According to DFT (PBEsol), a neutral Te-on-Se antisite (site 4 of 4) in TiMo3Se4Te4 in P3m1 (36-atom cell, from the pure elements) (remark: doubtful: it includes the strain energy of another functional's geometry) has a formation energy of 0.59 eV. According to BLYP, the V_Hf⁰ defect in Sc₂HfSiO₇ in Cm, no. 8 (44-atom supercell, referenced to the pure elements) (remark: doubtful: it includes the strain energy of another functional's geometry) has a formation energy of 16.41 eV. According to hybrid DFT (HSE06), the V_Si⁰ defect (site 3 of 5) in GeSi₁₁ in C222, no. 21 (24-atom cell, Ge-rich growth conditions) (remark: doubtful: it includes the strain energy of another functional's geometry) has a formation energy of 3.99 eV. According to DFT-LDA, the V_Se⁰ defect (site 1 of 2) in HgZn₂SeTe₂ in P1, no. 1 (24-atom supercell, referenced to the pure elements) has a formation energy of 2.18 eV. According to hybrid DFT (HSE06), the V_Ta⁰ defect (site 3 of 3) in Ta₅WAl₂C₄ in P3̄m1, no. 164 (48-atom supercell, referenced to the pure elements) (remark: doubtful: it includes the strain energy of another functional's geometry) has a formation energy of 5.28 eV. According to r²SCAN+rVV10, a neutral In vacancy (11-fold site) in ScCoIn5 in P4/mmm (28-atom cell, from the pure elements) has a formation energy of 1.08 eV. At the DFT-LDA level, the In_Au⁰ defect in AuCuIn₂Sn₄ in P3m1, no. 156 (32-atom supercell, referenced to the pure elements) (remark: doubtful: it includes the strain energy of another functional's geometry) shows a formation energy of 0.46 eV. At the r²SCAN+D3(BJ) level, the W_Nb⁰ defect in NbWS₄ in P1, no. 1 (36-atom supercell, referenced to the pure elements) shows a formation energy of 0.82 eV. According to r²SCAN+SOC, a neutral Nb vacancy in Ta3Nb2VC6 in C2/m (36-atom cell, from the pure elements) has a formation energy of 4.00 eV. At the SOGGA11 level, the Laᵢ⁰ defect in La₃Pt₄Ge₂Si₂ in Immm, no. 71 (33-atom supercell, referenced to the pure elements) (remark: doubtful: it includes the strain energy of another functional's geometry) shows a formation energy of 2.25 eV. According to PET-MAD-S 1.6 (machine-learned potential), the V_Nb⁰ defect in ZrNbCN in P3m1, no. 156 (36-atom supercell, referenced to the pure elements) has a formation energy of 5.53 eV. According to HSE06+D3(BJ), a neutral Ga vacancy (site 4 of 4) in In4Ga4SSe7 in P1 (32-atom cell, from the pure elements) (remark: doubtful: it includes the strain energy of another functional's geometry) has a formation energy of 2.97 eV.